First-principles data

compound; space group; case; lab value; method; remark; result
Ti3FeMg2N6; C2/m; -; -; r2SCAN; -; average volume per atom 9.7 Å³ per atom
Be10Ge3Te16; P-43n; (100) surface; -; r²SCAN+rVV10; may be polar; γ_surf 0.66 J m-2
SiC; P21; -; SiC (hexagonal, P63mc): band gap = 3.0 eV (293 K); HISS; -; "calculated Eg (HISS) 3.85 eV; calculated smallest vertical gap relative to the band gap Eg, both from HISS 0.14 eV"
Bi2AgTe4; C2/m; -; -; RPBE; on (001); "E_pzc from RPBE 0.48 V; double-layer capacitance (RPBE) 14.2 μF/cm²"